Calculated properties

| Crystal | Case | Functional | Remark | Binding-energy offset of the C 1s XPS peak from that of C bonded to 3 H and one Si in gas-phase N-(trimethylsilyl)dimethylamine [eV] |
|---|---|---|---|---|
| α-quartz SiO₂(10-10) carrying 7.6 nm⁻² of vicinal silanols | C atom (in C5H16NSi, which has no bond to the surface; bonded to 3 H and Si; C-Si 1.85 Å; one of 2 alike) of reacted SiMe3(NMe2) (turned into C5H16NSi (with H from the slab, with no bond to the surface)), adsorbate coverage of 0.76 per nm² | HSE06 ΔSCF on r2SCAN+rVV10 geometries | not checked against measurements; other products may be lower | 0.77 |